CCl<sub>2</sub>Zr<sub>2</sub> (space group P-3m1, #164)
functional: r²SCAN+rVV10, for the best-conducting or the mean polarisation
energy of the lowest plasmon for the best-conducting or the mean polarisation: 9.99 eV

AlI<sub>4</sub>Li (space group P-42c, #112)
functional: LDA
formation energy: -0.83 eV/atom

As<sub>3</sub>CsO<sub>6</sub>Sn (space group R3, #146)
functional: r²SCAN
hole mass in the heaviest direction: 5.57 mₑ
holes' distance to the next band at their edge: 0.50 eV
electrons' least distance to the next band, among the states near their edge: 0.00 eV
holes' least distance to the next band, among the states near their edge: 0.39 eV
distance from the electrons' edge to the other spin's: 0.00 eV
distance from the holes' edge to the other spin's: 0.00 eV

Br<sub>3</sub>GeNa (space group R3c, #161)
functional: GGA-PBEsol
computed band gap: 1.78 eV